We ran HSE06-D3//r2SCAN+rVV10 on PH3 adsorbed on amorphous SiO2 with 4.1 F per nm² (coverage 0.69 per nm², intact) (remark: not checked against measurements; one small patch, and a learned potential made the glass; the surface is metastable, as it has a lower form) and found that its binding energy to the surface (negative if bound) is -0.36 eV. When an O atom (neighbours Zn at 2.02 Å (which has 4 O), Zn at 2.04 Å (5 O), In at 2.09 Å (5 O), In at 2.25 Å (6 O); 3.93 Å from the defect) at interstitial H (charge -1; as H on metal; nearest metals In at 1.8 Å, Ga at 2.3 Å, Ga at 2.7 Å, Zn at 2.8 Å and Zn at 3.0 Å) in a-InGaZnO (In:Ga:Zn = 4:2:3) is calculated with r2SCAN (remark: such values missed their lab check; a learned potential made the glass; usually not the lowest form at this charge), the ¹⁷O quadrupolar coupling constant C_Q is -3.40 MHz and the ηQ is 0.42. We ran TASK on ScNi2Si2 (I4/mmm) (remark: not checked against measurements) and found that its total Fermi surface area, summed over both spins is 33.3 Å⁻², its average Fermi velocity is 5.20 ×10⁵ m/s and its electronic density of states at the Fermi energy, N(EF) is 0.628 states/(eV atom). We ran r2SCAN + harmonic transition-state theory on a Si dangling bond (backed by three Si, a model of the Pb1 centre) near the interface of Si4O5N2 on Si(001) (1.0 Å into the Si from interface 2, total charge +1, reaction: Si-H → bare Si + H in a nearby bond) (remark: one path at one site in one model; the products have a lower arrangement; only H's modes are counted; no tunnelling; the same calculation in HSE06 missed its lab check) and found that its H/D KIE for the reverse step at 125 °C is 2.2 and its H/D KIE for the reverse step at 400 °C is 1.7. When Bi/1H-WSe2 free-standing monolayer with one Se2 double vacancy, both Se atoms of a column removed (one Bi atom) (where it lands, in a periodic sheet of 79 atoms) is calculated with HSE06+rVV10 on r2SCAN+rVV10 geometries, the E_HOMO vs. vacuum level on the side with the atom is -5.28 eV and the ε_LUMO relative to E_vac on the atom's side is -4.65 eV. We ran HSE06 ΔSCF on r2SCAN+rVV10 geometries on a surface N atom (bonded to 2 H and Si; level with the surface's top heavy atom; one of 2 alike) of amorphous Si2N2O with 1.7 NH2, 3.4 OH and 3.4 NH per nm² (remark: its lab check passed, but had no case like this; one small patch, and a learned potential made the glass; the surface is metastable, as it has a lower form) and found that its N 1s core-electron binding energy (CEBE) relative to vacuum after calibration to a single measured line is 403.89 eV and its nitrogen 1s core-electron binding energy shift (ΔCEBE) from the same level in the substrate is 1.63 eV. When the electron-induced loss of a singly charged fluorine cation from gas-phase CFBrI2 leaving neutral CBrI2 and 2 free electrons is calculated with CCSD(T)//ωB97X-D3(BJ), the minimum energy thermochemically required for the reaction at 0 K is 21.57 eV. We ran ωB97M-V/SMD//B3LYP-D4 with no outer waters on the aqueous equilibrium [PbF3]⁻ + F⁻ ⇌ [PbF4]²⁻ (remark: this method missed its lab check; the method's mean absolute error on like measurements is 8.1 log units) and found that its log10 of the complex formation constant at 25 °C is 1.0 and its ΔrG⦵(25 °C) is -5.4 kJ/mol. We ran DD-RSH-CAM on interstitial Si in AlSb (F-43m) (remark: a lower state may be missing; spin-orbit coupling matters here, and is left out; this method missed its lab check) and found that its charge-state transition level (0/2−) referenced to the VBM is 1.45 eV and its charge-state transition level (0/2−) under the CBM is 0.34 eV. When tetragonal P42/nmc ZrO2 with Ti substituting 6.25% of the cations (clamped to the polar phase's (001) plane at 0% biaxial strain, in its own lowest orientation, one quasi-random Zr30Ti2O64 cell) is calculated with r2SCAN+rVV10 (remark: not checked against measurements), the shortest pseudocubic lattice parameter is 5.040 Å, the intermediate pseudocubic lattice constant is 5.074 Å and the pseudocubic long-axis length is 5.264 Å. When single Bi adatom on a free-standing pristine 1H-MoTe2 monolayer (where it lands, in a periodic sheet of 63 atoms) is calculated with HSE06+rVV10 on r2SCAN+rVV10 geometries, the E_HOMO vs. vacuum level on the side with the atom is -5.07 eV and the ε_LUMO relative to E_vac on the atom's side is -3.74 eV. We ran LC-ωPBE-D3(BJ)/SMD//B3LYP-D4 with no outer waters on the aqueous conversion of [In(CN)(H2O)6]²⁺ (pentagonal bipyramidal, singlet, ligand bound by 1 C) to [In(CN)(H2O)5]²⁺ (octahedral, singlet, ligand bound by 1 C) (balanced by liquid water; ligand, in any protonation state: cyanide) (remark: not checked against measurements) and found that its change in standard Gibbs free energy at 25 °C is -24.6 kJ/mol. When a shorted capacitor of wurtzite Al0.67Sc0.33N (0001) between Pt(111) electrodes (8 cation planes thick, ordered alloy with zigzag chains of the rarer cation, fcc Pt strained to fit the film, abrupt single-domain model, with 2/3 N added for each outermost cation at its top interface, polarized toward the top interface) is calculated with r2SCAN+rVV10 (remark: not checked against measurements; includes any change in the interface's reconstruction), the excess-N formation energy E_f relative to the stoichiometric interface (μN from N2 at 0 K, uncorrected) is 0.53 eV per N added. We ran harmonic transition-state theory on r2SCAN+rVV10//rev-vdW-DF2 on CH3CH(CH2)OH* → CH3C(CH2)OH* + H* on Ru(0001) (remark: the same calculation in rev-vdW-DF2 missed its lab check on barriers) and found that its log10(k1/s⁻¹), forward step, T = 200 °C is 10.1, its log10(k1/s⁻¹), forward step, T = 300 °C is 10.6, its log10(k1/s⁻¹), forward step, T = 400 °C is 10.9 and its log10(k_rev/s⁻¹) at 300 °C, per site at unit coverages is 5.1. We ran HSE06 ΔSCF on r2SCAN geometries on a Zn atom (with a share of the trapped electrons; neighbours O at 1.98, 2.00 and 2.02 Å; nearest metal Zn at 2.52 Å; 1.86 Å from the defect) at an O vacancy (charge 0; the missing O was bonded to 4 Zn; nearest metals Zn at 1.5 Å, Zn at 1.8 Å, Zn at 1.9 Å, Zn at 3.2 Å and Zn at 3.3 Å) in a-InGaZnO (In:Ga:Zn = 1:1:4) (remark: not checked against measurements; a learned potential made the glass) and found that its Zn 2p XPS binding energy shift vs. the mean over Zn atoms in the defect-free film is -0.14 eV. When the gas-phase reaction Zr(iBu)Cl3 → ZrCl3 + iBu is calculated with ωB97M-V//PBE0-D3(BJ) (remark: not checked against measurements), the enthalpy of bond dissociation at 298 K is 283.6 kJ/mol, the Gibbs energy change on reaction at 298 K and 1 bar is 227 kJ/mol, the Gibbs energy change on reaction at 500 K and 1 bar is 187 kJ/mol and the Gibbs energy change on reaction at 700 K and 1 bar is 147 kJ/mol. When a freestanding 1.12 nm (101) film of copper dialuminide (I4/mcm) (18 atomic layers, both faces Al-terminated and cut 0.34 Å above the next Cu layer, 300 K, current along [010]) is calculated with r2SCAN (remark: not checked against measurements; partly reconstructed from the ideal cut), the ballistic conductance per width G/W at -0.2 eV relative to the Fermi level is 9.01 G₀/nm, the ballistic conductance per width G/W at -0.1 eV relative to the Fermi level is 8.51 G₀/nm, the ballistic conductance per width G/W at +0.1 eV relative to the Fermi level is 9.00 G₀/nm and the ballistic conductance per width G/W at +0.2 eV relative to the Fermi level is 9.37 G₀/nm. When tetrakis(dimethylamido)hafnium adsorbed on a full inhibitor layer of chlorotrimethylsilane (bound by SiMe3Cl + H* → SiC3H9* + HCl; 2.5 per nm²), less one molecule per cell, on amorphous HfO2 with 6.7 OH per nm² (1.19 nm² cell) is calculated with r2SCAN+rVV10 (remark: one patch of a glass that a learned potential made), the shortest H–Hf distance between the molecule and the surface (H in the molecule, Hf in the surface) is 2.71 Å, the Δz of the precursor's Hf from the undisturbed layer's top heavy atom, positive above it is -0.5 Å and the net Bader charge of the adsorbed molecule is 0.01 e. We ran harmonic transition-state theory on RPBE//rev-vdW-DF2 on the surface dissociation step HCN* + * → CN* + H* on Co/Si-terminated CoSi(100) and found that its log10(k1/s⁻¹), forward step, T = 200 °C is 7.4, its log10(k1/s⁻¹), forward step, T = 300 °C is 8.4, its log10(k1/s⁻¹), forward step, T = 400 °C is 9.1, its log10(k_rev/s⁻¹) at 300 °C, per site at unit coverages is 8.4 and its log₁₀ of the surface reaction probability per collision from the gas phase at 300 °C is -2.7. We ran r2SCAN + a Boltzmann size-effect model on β1-PdZn ((100) top surface, current in that plane and perpendicular to [010], single crystal with fully diffuse surfaces) (remark: not checked against measurements; its bulk resistivity comes from a calculation that missed its lab check) and found that its 295 K resistivity of a 5 nm-thick film is 11.2 μΩ·cm, its 295 K resistivity of a 10 nm-thick film is 7.18 μΩ·cm and its 295 K resistivity of a 20 nm-thick film is 4.96 μΩ·cm. When lone antimony adatom on suspended monolayer 1H-WS2 with one W and three of its coordinating S atoms missing, cut from the upper surface (where it lands from above, in a periodic sheet of 77 atoms) is calculated with HSE06+rVV10 on r2SCAN+rVV10 geometries, the E_HOMO vs. vacuum level on the side with the atom is -5.68 eV and the ε_LUMO relative to E_vac on the atom's side is -4.92 eV. We ran r2SCAN on polar orthorhombic ZrO2 whose cation sites are 12.5% Al and 6.25% Ti, with 3.12% of the O sites vacant to compensate (stress-free, one quasi-random Zr26Al4Ti2O62 cell, uniform polarization reversal with the polar and spacer layers swapping roles) (remark: the same calculation in r2SCAN+rVV10 missed its lab check; real films switch at far lower fields) and found that its intrinsic coercive field from the maximum slope of the switching path, forward is 8.3 MV/cm and its intrinsic coercive field for backward switching, from the steepest slope of the energy path is 7.0 MV/cm. When Ti,C-codoped wurtzite Al0.67Sc0.33N with 4.17% of the cation sites occupied by Ti and 4.17% of the anion sites by C (stress-free, one quasi-random Al30Sc16Ti2C2N46 cell) is calculated with LDA (remark: not checked against measurements), the unit-cell parameter a is 3.270 Å and the c-axis length is 4.875 Å. We ran PBEsol on ZrO2 in the monoclinic P21/c phase, Gd substituting on 3.12% of cation sites and F on 1.56% of anion sites (stress-free, one quasi-random Zr31GdO63F cell) (remark: not checked against measurements) and found that its shortest pseudocubic lattice parameter is 5.143 Å, its intermediate pseudocubic lattice constant is 5.218 Å and its pseudocubic long-axis length is 5.308 Å.